We ran PW91 on NbTaGe₂ (space group Pmm2) and found that its electronic density of states near the Fermi level (within about 0.2 eV) is 0.398 states/eV per atom and its average v_F is 5.995 10⁵ m/s.
When MoMnP₂ (space group P3̄m1) is calculated with revPBE, the electronic density of states near the Fermi level (within about 0.2 eV) is 0.525 states/eV per atom, the average v_F is 3.769 10⁵ m/s, the degree of spin polarisation around E_F is -0.14 % and the highest spin moment of any atom is 1.765 μ_B.